First-principles data

When rhombohedral V₂Cu₂C [R3̄m, #166] is calculated with DFT-PBEsol (remark: without LO-TO splitting), the top optical phonon is 754 cm-1.
When monoclinic CoAgTe₄ [P2/m, #10] (under 1.5 GPa pressure) is calculated with DFT (LDA) (remark: without LO-TO splitting), the top optical phonon is 247 cm-1.